compound  case  theory  remark  result
N-for-O substitution in amorphous Ga-Zn oxide with 5 Ga to every 1 Zn  O site, d(O–Ga) = 1.90, 1.92 Å and d(O–Zn) = 2.01, 2.12 Å in the pristine structure  hybrid DFT (HSE06)  a learned potential made the glass; not checked against measurements, and a related check on crystals missed; the RPA puts such levels lower in energy; one site in one model  transition level (+1/-1) below E_c 1.55 eV
CoSi2(111) without adsorbates, its outer trilayer consisting of one Co plane between two Si planes  C atom (bonded to 2 F, and to Si and Co of the surface) of intact adsorbed CF2, adsorption density 0.91 nm⁻²  PBEsol ΔSCF on r²SCAN+rVV10 geometries  its lab check passed, but had no case like this; at best metastable, as a reacted form is lower  C 1s binding energy (referenced to the Fermi level, calibrated to one measured line) 286.76 eV
otherwise pristine InP(001)-2×4 in the mixed-dimer model  reaction AsH3(g) + Cl* → AsH2* + HCl(g) (exchange with a surface group; the molecule's H atom bonds to the surface group's Cl atom, and the rest of the molecule stays on the surface) at a surface In atom, H* on an P next to the site, 2.77 nm² cell  rev-vdW-DF2//r²SCAN+rVV10  not checked against measurements; the barrier may be largely the molecule's release from another site  ΔE‡ (from the adsorbed state) 0.79 eV; relative energy of the transition state (zero = separated reactants) 0.38 eV; E_a,rev (from adsorbed products) 0.02 eV; effective energy barrier including the desorption step (largest climb from any state to any later state) 1.06 eV
gaseous ZnCl2(PMe3)⁻  doublet, anion of: dichloro(trimethylphosphine)zinc  ωB97X-D3(BJ)  -  Hirshfeld charge on Zn -0.01 e; Hirshfeld charge on each Cl atom -0.50 e; Hirshfeld charge on the trimethylphosphine ligand 0.01 e; net Hirshfeld spin population at the Zn site 0.76; spin population (Hirshfeld) of each chlorine atom 0.06; net spin population on the trimethylphosphane ligand from Hirshfeld partitioning 0.11